Within ωB97M-V/SMD//B3LYP-D4 with 12 explicit outer waters and a learned potential's vibrations, the aqueous conversion of [Si(C6H6O7)(OH)2(H2O)] (trigonal bipyramidal, singlet, ligand bound by 1 alcohol O and 1 carboxyl O, protonated at carboxyl O ×2) to [Si(C6H6O7)(OH)2] (tetrahedral, singlet, ligand bound by 1 alcohol O and 1 carboxyl O, protonated at carboxyl O ×2) (balanced by liquid water; ligand, in any protonation state: citrate) (remark: not checked against measurements; unsure by about 10 kJ/mol) is found to have a standard Gibbs energy change at 25 °C of 26.0 kJ/mol.

Within HISS, Li replacing Hf in monoclinic hafnium oxide (net spin 1 μB at charge -2 and 0 μB at charge -3) (remark: one charge is never the lowest (negative U)) is found to have a mass-weighted displacement ΔQ between the charge states (-2/-3) of 3.13 amu^½ Å and a largest displacement of an atom between the charge states (-2/-3) of 0.31 Å.